Computed values

| Crystal | Space group | System | Theory | Remark | Result |
|---|---|---|---|---|---|
| CdMgTe2 | R3m | substitutional In impurity at the Cd site | DD-RSH-CAM | further charges may be stable | (+/−) charge transition level above the VBM 2.34 eV; (+/−) charge transition level below the CBM 0.43 eV |
| Ba3CdTa2O9 | P-3m1 | Ba vacancy, site 2d at 1/3 2/3 0.34, in the growth that favours it most | r2SCAN with HSE06 band edges | further charges may be stable | ΔH_f (E_F = E_VBM + E_g/2) 0.08 eV |